According to r2SCAN+rVV10, the reaction HCl(g) → Cl(surface) + 1/2 H2(g) on Cl adsorbed on clean diamond C(100)-2×1 with unbuckled dimers, 4.0 atoms/nm² (1.01 nm² cell) (remark: this method missed its lab check on metals; r2SCAN+rVV10's magnetism here may be an artefact) has a coverage-averaged reaction energy, 0 → this coverage of -1.32 eV.
At the rev-vdW-DF2//r2SCAN+rVV10 level, the reaction 1/2 S2(g) → S(surface) on initially bare Rh(111), after adsorbing 16.1 S per nm² (0.75 nm² cell) (remark: r2SCAN+rVV10 missed its lab check; a rebuilt layer, which a real surface needn't reach; r2SCAN+rVV10's magnetism here may be an artefact) shows a coverage-averaged reaction energy, 0 → this coverage of -1.97 eV and a mean reaction energy between 12.1 nm⁻² and this coverage of -1.58 eV.
At the HSE06//r2SCAN+rVV10 level, the reaction O(surface) + 2 HF(g) → 2 F(surface) + H2O(g) on F-modified m-ZrO₂(001) with 7.5 nm⁻² bridge-bonded F, after 2:1 F-for-O substitution of 5.6 O nm⁻² (1.07 nm² cell) (remark: not checked against measurements) shows a coverage-averaged reaction energy, 0 → this coverage of -1.22 eV and a mean reaction energy between 3.7 nm⁻² and this coverage of -0.69 eV.
At the r2SCAN+rVV10 level, the reaction H(surface) + 1/2 I2(g) → I(surface) + 1/2 H2(g) on 4H-SiC(0001), with one H on each top Si atom, after replacing 6.1 H per nm² by I (0.98 nm² cell) (remark: this method missed its lab check on metals; on the hexagonally stacked one of this polytype's two terraces) shows a coverage-averaged reaction energy, 0 → this coverage of -0.48 eV.